Simulation summary

the (1 1 0) zinc-blende Si<sub>0.5</sub>Ge<sub>0.5</sub> surface (11.9 Å film, hydrogen-capped) was studied in hybrid DFT (HSE06), where its EA equals 3.2 eV. the (11-20) rhombohedral ordered Ga<sub>0.5</sub>Al<sub>0.5</sub>P<sub>0.5</sub>Sb<sub>0.5</sub> surface (R3m, rhombohedral) (6.1 Å film) was studied in DFT (PBE) (remark: doubtful: the gap is so narrow that the bands may be crossed or inverted), where its calculated band-gap energy equals 0.1 eV. Within DFT (r2SCAN), the (0 0 1) rutile titanium(IV) oxide surface (4.4 Å film) (remark: doubtful: it includes the strain energy of another functional's geometry) is found to have a surface energy per unit area of 2.3 J m-2. When TiO2 (rutile, P42/mnm) is measured, the mean surface energy is 2.2 J/m² (surface enthalpy). the (0001) D019 Mg<sub>3</sub>Sn surface (5.2 Å film) was studied in DFT (r2SCAN), where its avg. NN distance r<sub>NN</sub> equals 3.133 Å, its slab thickness between the outermost nuclei equals 2.659 Å and its shortest interatomic distance equals 3.129 Å. monoclinic In<sub>6</sub>Al (C2/m, monoclinic) was studied in DFT (PBE), where its mean atomic volume equals 26 A^3/atom. Within DFT (PBEsol), tetragonal SnCuO<sub>2</sub> (P4/nmm, tetragonal) is found to have a mean atomic volume of 16 A^3/atom. Within PBEsol+D3(BJ), orthorhombic ordered In<sub>0.5</sub>Ga<sub>0.5</sub>P (Pmn2<sub>1</sub>, orthorhombic) is found to have a calculated band-gap energy of 0.7 eV. In experiments on In0.5Ga0.5P (alloy, F-43m), the band gap is 1.9 eV (298 K, direct, random alloy (disordered Ga/In)). the (0 0 1) NaCl-type scandium monobismuthide surface (5.9 Å film) was studied in DFT-LDA (remark: doubtful: it includes the strain energy of another functional's geometry), where its surface energy per unit area equals 0.7 J m-2. A neutral In-on-Ga antisite (site 2 of 3) in Cu4InGa3O8 (P2/m) (32-atom cell, from the pure elements) was studied in DFT-LDA (remark: doubtful: it includes the strain energy of another functional's geometry), where its formation enthalpy equals 1.4 eV. Indium substituting for lead in Cd1 I4 Pb1 (R-3m, #166) (1 in 4) was studied in SevenNet-l3i5+D3(BJ) (machine-learned potential), where its ΔE<sub>sub</sub> equals 0.4 eV. The (100) surface of YScInN3 (C2/m) (4.9 Å film) was studied in DFT (r2SCAN), where its surface energy per unit area equals 2.8 J m-2. monoclinic ordered Sn<sub>0.5</sub>GeSi<sub>1.5</sub>N<sub>4</sub> (Pm, monoclinic) was studied in DFT (r2SCAN), where its crystal density equals 4.557 g cm⁻³, its avg. NN distance r<sub>NN</sub> equals 1.772 Å, its unit-cell parameter a equals 7.870 Å, its cell parameter along the b axis equals 3.047 Å, its c equals 7.976 Å and its cell angle beta (conventional cell) equals 118.7 deg. Ti replacing Sb (TiSb) (next to 2 S, 2 Se and 1 Te) in monoclinic AsSb<sub>3</sub>STe<sub>2</sub>Se<sub>3</sub> (Cm, monoclinic) (1 in 9) was studied in DFT (PBEsol), where its ΔE<sub>sub</sub> equals -1.5 eV. orthorhombic CoNi<sub>2</sub>SiGe<sub>5</sub> (Imm2, orthorhombic) was studied in DFT (PBE), where its N(E) within ~0.4 eV of E<sub>F</sub> equals 0.367 states/eV per atom and its mixing energy relative to CoNi<sub>2</sub>Si<sub>6</sub> and CoNi<sub>2</sub>Ge<sub>6</sub> in the Immm structure equals 17.10 meV per atom. the (0 1 0) monoclinic ordered AlP<sub>0.5</sub>As<sub>0.25</sub>Sb<sub>0.25</sub> surface (Cm, monoclinic) (4.1 Å film) was studied in PBE+D4, where its EA equals 3.8 eV. Within DFT (PBE), As replacing Si (AsSi) (site 5 of 5) in rhombohedral ordered Sn<sub>0.25</sub>Ge<sub>0.125</sub>Si<sub>0.625</sub> (R3m, rhombohedral) (1 in 20) is found to have a ΔE<sub>sub</sub> of 0.2 eV. A neutral Zn vacancy defect (VZn) (site 4 of 4) in trigonal ordered ZnS<sub>0.75</sub>Se<sub>0.25</sub> (P3m1, trigonal) (32-atom cell, from the pure elements) was studied in PET-OMat-S (machine-learned potential), where its formation enthalpy equals 3.0 eV. The (10-10) surface of TiCrC2 (R-3m) (5.1 Å film) was studied in DFT (r2SCAN) (remark: doubtful), where its vacuum work function equals 4.4 eV. Within rev-vdW-DF2, monoclinic ordered PtS<sub>0.25</sub>SeTe<sub>0.75</sub> (Pm, monoclinic) is found to have a mean atomic volume of 21 A^3/atom. The (010) surface of NiAl3 (P21/m) (7.2 Å film) was studied in DFT (r2SCAN), where its vacuum work function equals 4.3 eV. Within DFT (PBEsol), the (001) surface of HfTiO4 (P21) (15.1 Å film) is found to have a surface energy per unit area of 2.6 J m-2. Within DFT (PBEsol), Sb replacing Se (SbSe) (site 1 of 2) in rhombohedral ordered PbS<sub>0.25</sub>Se<sub>0.75</sub> (R-3m, rhombohedral) (1 in 12) is found to have a calculated E<sub>gap</sub> (HOMO-LUMO) of 0.000 eV. the (11-20) WC-type molybdenum monocarbide surface (5.8 Å film) was studied in DFT (PBE), where its surface energy per unit area equals 3.3 J m-2. Within optB88-vdW, a sheet of InGaSeTe (Cm) (1 layer) is found to have an EA of 4.4 eV.